Simulation summary

Compound & Space group & Case & Functional & Remark & Result \\
\hline
tetragonal Sc$_2$BiO$_2$ & I4/mmm, #139 & - & MACE-MPA-0 (machine-learned potential) & - & frequency of the lowest Γ-point optical mode (negative values denote imaginary frequencies) 49.60 cm^-1 \\
trigonal Ta$_4$Nb$_5$ (10$\bar{1}$0) surface & P$\bar{3}$m1, #164 & 12.0 Å thick film & r²SCAN+SOC & - & N(E) within ~0.2 eV of E$_F$ 1.271 states/eV per atom \\
GdTiO3 & Pnma & (100) surface, 8.4 Å film & GGA-PBEsol & doubtful & vacuum work function 3.02 eV \\
MnFeAl$_2$ & - & thin (110)-oriented layer, thickness ≈ 8 Å & PBEsol+DMFT & - & maximum long-time d-shell magnetic moment in the paramagnetic phase 2.947 μB; largest instantaneous d-shell magnetic moment 3.210 μB \\
orthorhombic H$_2$HgNCl & Pmma, #51 & neutral point defect $\mathrm{H_{i}}$, supercell of 40 atoms & rVV10 & - & net μ$_{spin}$ per cell 1 μB; highest spin magnetic moment among all atomic sites 0.175 μB \\
trigonal NbWSi$_3$C$_5$ & P3m1, #156 & - & HSE & - & N(E) within ~0.4 eV of E$_F$ 0.222 states/eV per atom \\
tetragonal Ca$_5$RhPd$_4$ (101) surface & P4/mmm, #123 & 10.3 Å thick film & HSE & doubtful: it includes the strain energy of another functional's geometry & γ$_{surf}$ 0.93 J/m2 \\
Mo$_2$SSe$_3$ & - & 2D sheet & HISS+SOC & doubtful & electron affinity 4.12 eV \\